Simulation summary

gaseous Ir(C4H6)⁻, singlet, anion of: (butadiene)iridium
functional: ωB97X-D3(BJ)
Hirshfeld charge on the Ir atom: -0.35 e
Hirshfeld charge on the butadiene ligand: -0.65 e